DFT results

Within r2SCAN+D3(BJ), a two-dimensional structure of VOBr$_2$ (Immm) (layer count 3) is found to have an energy of cleavage of 0.28 J/m2.
ZrAu$_2$Al$_2$ (P4/nmm) was studied in r²SCAN, where its average DOS within approximately ±0.2 eV of the Fermi level equals 0.392 states/eV per atom.
Within PBEsol, calcium incorporated on the iridium sublattice (Ca$_\text{Ir}$) in NbIr (P4/mmm) (substitution level 1/16) is found to have an energy of substitution of 3.40 eV.
A (100)-oriented surface of Rh$_3$Cu (I4/mmm) (9.3 Å thin film) was studied in HSE03 (remark: doubtful: it includes the strain energy of another functional's geometry), where its γ$_{surf}$ equals 2.24 J/m2.
Within PET-OMat-S (machine-learned potential), TiFe$_2$Rh (F$\bar{4}$3m) is found to have a volume per atom of 13.3 Å³/atom.
VMoSn3Te10 (Cm) was studied in PBEsol+DMFT, where its largest paramagnetic-state d-shell local moment at long times equals 1.185 μB, its largest unscreened (instantaneous) d-shell local moment equals 2.198 μB and its quasiparticle mass enhancement factor m*/m$_b$ equals 1.488.
Within HSE12s, TiPtCu$_2$ (P2$_1$/m) is found to have a calculated energy gap of 0.00 eV.
Sc$_6$Zr$_3$S$_2$O (C2/m) was studied in MACE-MPA-0 (machine-learned potential), where its formation enthalpy equals -1.00 eV atom⁻¹.
HfZr$_7$N$_8$O$_4$ (Imm2) was studied in PBEsol (remark: doubtful: it relaxed to a cell whose proportions differ from the given one's by over 8%), where its relative permittivity ε$_r$ (electronic contribution, averaged over directions) equals 5.854 and its n$_∞$ (orientational average) equals 2.420.
A (110)-oriented surface of Co$_2$AlSi (Fm$\bar{3}$m) (3.9 Å thin film) was studied in BEEF-vdW, where its average DOS within approximately ±0.2 eV of the Fermi level equals 0.832 states/eV per atom and its maximum spin magnetic moment on a single atom equals 0.000 μB.
Within r²SCAN, chromium incorporated on the tin sublattice (Cr$_\text{Sn}$) in kesterite Cu$_2$ZnSnSe$_4$ (20% Cr substitution) is found to have a calculated HOMO-LUMO gap of 0.144 eV.
Within vdW-DF-C09, V$_4$AuSiC$_2$ (P$\bar{6}$m2) is found to have a calculated energy gap of 0.00 eV.
Within PBEsol, a neutral vacant cobalt site (Va$_\text{Co}$) in Mg$_2$Co$_3$Ga (R$\bar{3}$m) (24-atom supercell) is found to have an average DOS within approximately ±0.4 eV of the Fermi level of 0.862 states/eV per atom, an electron spin polarization in an energy window around E$_F$ of -49.03 %, a total spin moment m$_s$ of the cell of 13.03 μB and a maximum spin magnetic moment on a single atom of 1.387 μB.
BaMoO$_4$ (C2/c) was studied in PBEsol, where its median optical transition energy E$_{med}$ equals 7.677 eV.
Within PBEsol, tellurium incorporated on the selenium sublattice (Te$_\text{Se}$) in a sheet of HfSe$_2$ (substitution level 1/32) is found to have an EA of 5.03 eV.
A neutral vacant indium site (Va$_\text{In}$) (12-fold site) in Rh$_2$In$_5$ (C2/m) (28-atom supercell) was studied in r2SCAN+D3(BJ)-ATM, where its average DOS within approximately ±0.4 eV of the Fermi level equals 0.293 states/eV per atom.
Within PBEsol, the (111) surface of Ta2Co6B (Fm-3m) (16.9 Å film) is found to have a γ$_{surf}$ of 2.91 J/m2.
Within r2SCAN+SOC, the (001) surface of Zr6NbRh5 (Immm) (6.9 Å film) (remark: doubtful: it includes the strain energy of another functional's geometry) is found to have a γ$_{surf}$ of 1.68 J/m2.
A neutral vacant molybdenum site (Va$_\text{Mo}$) (next to 8 W) in W$_2$Mo$_5$ (I4/mmm) (in the molybdenum-rich limit, using a cell of 35 atoms) was studied in PBEsol, where its formation energy equals 3.55 eV.
A neutral vacant beryllium site (Va$_\text{Be}$) in Be$_2$Hf (P6/mmm) (36-atom supercell) was studied in PBEsol, where its average DOS within approximately ±0.4 eV of the Fermi level equals 0.555 states/eV per atom.
Within PBEsol, the (101) surface of YMn2Ga4 (I4/mmm) (8.0 Å film) is found to have a γ$_{surf}$ of 1.37 J/m2.
Tellurium incorporated on the selenium sublattice (Te$_\text{Se}$) (next to 1 Ga) in LaGaSe$_2$ (Pm) (8.33% Te substitution) was studied in vdW-DF3-opt2, where its calculated max. energy gap near E$_F$ equals 0.533 eV and its calculated HOMO-LUMO gap equals 0.533 eV.
BaSrGe$_3$ (Cmcm) was studied in r²SCAN, where its calculated energy gap equals 0.00 eV.
The (11-20) surface of Nb4NiInC2 (P-6m2) (7.8 Å film) was studied in PBEsol, where its average DOS within approximately ±0.2 eV of the Fermi level equals 0.575 states/eV per atom.
Within HISS, the (001) surface of RbSrCl3 (Pnma) (7.6 Å film) is found to have a calculated min. direct gap of 6.422 eV.
The (100) surface of TiRu4Ge3 (I4/mmm) (6.4 Å film) was studied in MACE-MPA-0 (machine-learned potential), where its γ$_{surf}$ equals 1.59 J/m2.
The (0001) surface of Tb2O3 (P-3m1) (11.5 Å film) was studied in PBEsol, where its mean distance to the closest neighbouring atom equals 2.273 Å, its extent of the slab's atomic coordinates along the surface normal equals 9.883 Å and its minimum nearest-neighbour distance equals 2.203 Å.
Within HSE06, a neutral vacant yttrium site (Va$_\text{Y}$) (14-fold site) in Y$_8$Ru (P$\bar{6}$2m) (27-atom supercell) is found to have an average DOS within approximately ±0.4 eV of the Fermi level of 0.961 states/eV per atom.
Within HSE06, a (100)-oriented surface of NiNbO$_4$ (C2/m) (11.4 Å thin film) is found to have an average DOS within approximately ±0.2 eV of the Fermi level of 0.081 states/eV per atom, an electron spin polarization in an energy window around E$_F$ of 99.36 % and a maximum spin magnetic moment on a single atom of 1.468 μB.
Ga8N3P3Sb2 (Cm) was studied in r2SCAN+rVV10 (remark: doubtful: it includes the strain energy of another functional's geometry), where its formation enthalpy equals -0.16 eV atom⁻¹.
A (001)-oriented surface of Pb$_2$CdS$_3$ (Immm) (12.1 Å thin film) was studied in PBEsol, where its calculated min. direct gap equals 1.315 eV.
Within r2SCAN+SOC, the (10-10) surface of Y2RuIn3 (P63/mmc) (15.0 Å film) is found to have a work function of 3.40 eV.